At the optB88-vdW level, Pt3S2Se4 (space group No. 12) (ordered C2/m structure with 39% unlike-atom pairs) (remark: doubtful: it includes the strain energy of another functional's geometry) shows a relative energy taking the C2/m atomic ordering with 50% unlike-species pairs as zero of -1.510 meV per atom.

At the rSCAN level, Zr3CN2 (space group C2/m) (C2/m order with 56% unlike pairs) (remark: doubtful: it includes the strain energy of another functional's geometry) shows a relative energy taking the C2/m atomic ordering with 50% unlike-species pairs as zero of 1.096 meV per atom.